| compound | symmetry | case | theory | net magnetic moment μ [μ_B/atom] |
|---|---|---|---|---|
| KLiRhF6 | P312 | (11-20) surface, 10.5 Å film | DFT (r2SCAN) | 0.11 |
| LaFeGe3 | I4mm | (100) surface, 8.6 Å film | AM05 | 0.23 |